DFT results

## CdNaAs (001) in Pnma, film thickness 4.0 Å
r²SCAN results
conduction band minimum below the vacuum level: 2.37 eV

## Zn$_{4}$KP$_{3}$ (11$\bar{2}$0) in R$\bar{3}$m, film thickness 4.0 Å
LDA results
conduction band minimum below the vacuum level: 2.75 eV